First-principles data

Q: What does r2SCAN+rVV10 on rev-vdW-DF2 geometries give for an ordered monolayer of C6H6O (R-OH → RO* + H*, R = phenyl, H* on a surface anion) on bare α-Al2O3(1-102) (2.74 molecules per nm², 2 per cell) (remark: this kind of calculation missed its lab check; such changes were mostly too negative)?
A: The change in work function on coating (the step in the vacuum level, with no band bending) is -0.34 eV.

Task: estimate the rev-vdW-DF2 result for an ordered monolayer of the carboxylic acid C8H8O2 (R-COOH → RCOO* + H*, R = benzyl, H* on a surface anion) on pristine anatase TiO₂(101) (5.17 molecules per nm², 2 per cell) (remark: this kind of calculation missed its lab check; such changes were mostly too negative).
Answer: change in work function on coating (the step in the vacuum level, with no band bending) -0.80 eV

Task: estimate the r2SCAN+rVV10 on rev-vdW-DF2 geometries result for an ordered monolayer of the thiol C4H10S (R-SH → RS* + ½ H2, R = butyl) on bare RuAl(110) surface (5.32 molecules per nm², 2 per cell) (remark: this kind of calculation missed its lab check; r2SCAN+rVV10's magnetism here may be an artefact; such changes were mostly too negative).
Answer: change in work function on coating -1.42 eV

Q: What does optB88-vdW on rev-vdW-DF2 geometries give for an ordered monolayer of the carboxylic acid C3H6O2 (R-COOH → RCOO* + ½ H2, R = ethyl) on bare Ag(111) substrate (3.97 molecules per nm², 2 per cell) (remark: this kind of calculation missed its lab check; such changes were mostly too negative; noisy by about 0.05 eV)?
A: The change in work function on coating is -0.44 eV.

Q: What does BEEF-vdW on rev-vdW-DF2 geometries give for an ordered monolayer of the thiol C8H18S (R-SH → RS* + H*, R = octyl, H* on a surface anion) on bare RuO₂(110) surface (3.4 molecules per nm², 2 per cell) (remark: this kind of calculation missed its lab check; r2SCAN+rVV10's magnetism here may be an artefact; such changes were mostly too negative; without spin, though the layer may be magnetic)?
A: The change in work function on coating is -0.76 eV.

Q: What does optB88-vdW on rev-vdW-DF2 geometries give for an ordered monolayer of the alcohol C4H10O (R-OH → RO* + H*, R = butyl, H* on a surface anion) on bare GaN(10-10) surface (2.43 molecules per nm², 2 per cell) (remark: this kind of calculation missed its lab check; such changes were mostly too negative)?
A: The change in work function on coating (the step in the vacuum level, with no band bending) is -0.50 eV.

Task: estimate the rev-vdW-DF2 result for an ordered monolayer of the sulfonic acid C10H5F17O3S (R-SO3H → RSO3* + ½ H2, R = 1H,1H,2H,2H-perfluorodecyl) on bare Ru(0001) substrate (2.27 molecules per nm², 1 per cell) (remark: this kind of calculation missed its lab check; such changes were mostly too negative).
Answer: change in work function on coating -0.82 eV

Task: estimate the optB88-vdW on rev-vdW-DF2 geometries result for an ordered monolayer of the phosphonic acid C12H27O3P (R-PO(OH)2 → RPO3H* + ½ H2, R = dodecyl) on bare NiAl(110) surface (3.46 molecules per nm², 2 per cell) (remark: this kind of calculation missed its lab check; such changes were mostly too negative; noisy by about 0.05 eV).
Answer: change in work function on coating -1.67 eV

Task: estimate the r2SCAN+rVV10 on rev-vdW-DF2 geometries result for an ordered monolayer of C6H6O (R-OH → RO* + ½ H2, R = phenyl) on bare TiN(100) (3.74 molecules per nm², 1 per cell) (remark: this kind of calculation missed its lab check; such changes were mostly too negative).
Answer: change in work function on coating 1.07 eV

Task: estimate the BEEF-vdW on rev-vdW-DF2 geometries result for an ordered monolayer of the sulfonic acid C18H38O3S (R-SO3H → RSO3* + ½ H2, R = octadecyl) on bare Al(111) substrate (4.84 molecules per nm², 1 per cell) (remark: this kind of calculation missed its lab check; such changes were mostly too negative; a thicker slab binds a little more weakly).
Answer: change in work function on coating -1.85 eV

Task: estimate the r2SCAN+rVV10 on rev-vdW-DF2 geometries result for an ordered monolayer of the sulfonic acid C6H6O3S (R-SO3H → RSO3* + H*, R = phenyl, H* on a surface anion) on bare tetragonal SrTiO3(001), TiO2-ended (3.3 molecules per nm², 1 per cell) (remark: this kind of calculation missed its lab check; such changes were mostly too negative).
Answer: change in work function on coating (the step in the vacuum level, with no band bending) -1.00 eV

Task: estimate the r2SCAN+rVV10 on rev-vdW-DF2 geometries result for an ordered monolayer of the amine C8H19N (R-NH2 → RNH2*, R = octyl) on bare ZrN(100) surface (3.18 molecules per nm², 1 per cell) (remark: this kind of calculation missed its lab check; such changes were mostly too negative).
Answer: change in work function on coating -0.96 eV